First-principles data

Calculations on SiH3N(CH3)2(ads) → SiH2N(CH3)2(ads) + H(ads) on MoSi2(112) (tetragonal, Si termination, O precoverage 12.1 nm⁻²) (lateral cell area: 1.24 nm²) with r²SCAN+rVV10//rev-vdW-DF2 (remark: the same calculation in rev-vdW-DF2 missed its lab check on clean surfaces' barriers; the layer has a lower arrangement that the search missed; the surface itself rearranges; may include a further rebuilding of the surface; it binds differently on the clean surface) yield a coverage-induced shift of the transition-state energy from its clean-surface value, both relative to the gas phase of 0.87 eV.
With DD-PBE0 on HSE06 geometries, we obtain for La on Hf's site in monoclinic HfO2 (P21/c) (charge 0, spin 1/2, about C1 symmetry, nucleus: Hf with 7 O at 2.02 to 2.46 Å, 2.04 Å from the atom with the most spin) a net unpaired spin inside the atomic Voronoi polyhedron of -0.014 electrons.
Calculations on an isolated pair of neutral Sr and Cs atoms (lowest electronic state found, head-on collision, by centre-of-mass energy) with scalar-relativistic r²SCAN (remark: not checked against measurements) yield a classical turning point at 1 eV of 2.994 Å, a classical turning point at 3 eV of 2.500 Å, a classical turning point at 10 eV of 2.048 Å, a classical turning point at 30 eV of 1.674 Å, a classical turning point at 100 eV of 1.295 Å and a classical turning point at 300 eV of 0.977 Å.
With r2SCAN meta-GGA, we obtain for an O monovacancy in GaInO4Zn (P2/m) (cation-ordered structure, O site coordinated by 1 Ga + 3 In, average distance 2.15 Å, total magnetic moment 0 μB for q = +2 and 1 μB for q = +1, metastable configuration for q = +1) (remark: one charge is never the lowest (negative U); one charge would lose its carrier to a band; from an extrapolated curve; such values missed their lab check) a relaxation energy in charge state +1, from the equilibrium geometry of charge state +2 of 0.59 eV and a Huang–Rhys factor in charge state +1, starting from the geometry of charge state +2 of 23.
Calculations on substitutional Al in Ru (P6_3/mmc) (96 atoms in the defect-free supercell) with r2SCAN meta-GGA yield an Al Bader charge of 2.00 e, a minimum Al-Ru distance of 2.67 Å, a displacement of Al from the ideal lattice site of 0.00 Å, a number of nearest neighbors of the Al atom of 12, a relaxation volume of 0.6 Å^3 and a minimum elastic dipole eigenvalue P_min of 0.2 eV.
With rev-vdW-DF2//r²SCAN+rVV10, we obtain for WCl5 adsorbed on a full inhibitor layer of bis(dimethylamino)dimethylsilane (bound by SiMe2(NMe2)2 + H* → SiC4H12N* + C2H7N; 1.8 per nm²) on amorphous Al2O3 with 7.2 OH/nm² (slab cell with a surface area of 1.11 nm²) (remark: not checked against measurements; it binds more strongly between the inhibitors; one patch of a glass that a learned potential made; the slab has a lower form) an E_ads of the molecule (negative = bound) of -0.80 eV.
Calculations on substitutional Re in c-Si (charge -1, atom: Si with 1 Re at 2.34 Å and 3 Si at 2.36 Å, 2.3 Å from the defect) with PBEsol ΔSCF on r²SCAN geometries (remark: such values missed their lab check; one k-point can split like atoms by about 0.3 eV; the frozen core may make Si's shifts 10 to 20% too large) yield a change in silicon 2p binding energy from its perfect-crystal value of -0.76 eV.
With ωB97M-V//PBE0-D3(BJ), we obtain for the gas-phase reaction AlBrCl2 → AlCl2 + Br (remark: not checked against measurements) a molar reaction enthalpy at 298 K of 410.2 kJ/mol.
With r²SCAN-D4//ωB97X-D3(BJ), we obtain for the gas-phase dissociative electron attachment e⁻ + TeCl(NMe2) → TeCl⁻ + NMe2 (remark: not checked against measurements) a thermochemical threshold E_th(0 K) of -0.45 eV.
With optB88-vdW//r²SCAN+rVV10, we obtain for the reaction [C4H9S]* + Ru(EtCp)2 → EtCp* + [C4H9S]Ru(EtCp) (Ru(EtCp)2 = bis(ethylcyclopentadienyl)ruthenium) at a full inhibitor layer of butanethiol (bound by BuSH → C4H9S* + ½ H2; 6.1 per nm²) on bare Cu(111) surface (slab cell with a surface area of 1.48 nm²) (remark: not checked against measurements; a surface atom is drawn up, over an unknown barrier; an inhibitor lifts off the surface, over an unknown barrier; includes a rearrangement of the surface; the top may be a constrained point on the way into the layer) an E_TS relative to the separated reactants of 3.05 eV.
With DFT (PBEsol), we obtain for W_6 on TiN(111) with the next N plane completely substituted by O (prior to any reaction with the substrate) (remark: the same calculation in r2SCAN+rVV10 missed its lab check; an idealized termination) an energy of the heaped or upright form less the flat-lying form of -0.95 eV.
With PBE0-D3(BJ)//ωB97X-D3(BJ), we obtain for the gas-phase dissociative electron attachment e⁻ + Si(vinyl)3 → Si(vinyl)2⁻ + C2H3 (remark: not checked against measurements) a thermochemical threshold E_th(0 K) of 1.99 eV.